Simulation summary

Within HSE06, tetragonal Ba4Ge3O10 [No. 139] (-1.5% [110] uniaxial strain) is found to have a calculated band gap of 2.16 eV.